Computed values

When Pt replacing Sb in orthorhombic antimony selenide (Wyckoff position 4c, coordinated by 6 Se at an average distance of 2.95 Å) is calculated with r²SCAN+rVV10, the shortest Pt–Se bond length, q = -3 is 2.44 Å and the Δr(Pt) from the lattice site, q = -3 is 1.80 Å. When Pt on Mo's site in 2H-MoSe2 [P63/mmc] is calculated with HSE06, the shortest Pt–Se bond length, q = +1 is 2.41 Å, the Δr(Pt) from the lattice site, q = +1 is 0.57 Å, the shortest Pt–Se bond length, q = 0 is 2.42 Å, the Δr(Pt) from the lattice site, q = 0 is 0.64 Å, the shortest Pt–Se bond length, q = -1 is 2.42 Å and the Δr(Pt) from the lattice site, q = -1 is 0.68 Å.